| formula | symmetry | theory | result |
|---|---|---|---|
| triclinic SiCP₂ | P1, #1 | PET-OMat-S (machine-learned potential) | ΔEf 0.2 eV atom⁻¹ |
| tetragonal InAl₄As₄Sb | I4̄m2, #119 | TASK | theoretical Eg (direct) 1.995 eV |
| Rb2KCu3Sb2 | R-3m | PBEsol | ΔEf -0.1 eV atom⁻¹ |
| Mn2Ga3 | P-3m1 | PBEsol | average DOS within approximately ±0.2 eV of the Fermi level 0.668 states/eV per atom; spin polarisation near the Fermi level 30.18 %; highest spin magnetic moment among all atomic sites 1.693 Bohr magnetons; magneto-crystalline anisotropy energy per atom (positive values indicate an easy axis) 0.024 meV/atom; E_MCA/V (easy axis positive) 0.270 MJ/m³; orbital part of the moment on the most strongly magnetic element 0.020 Bohr magnetons |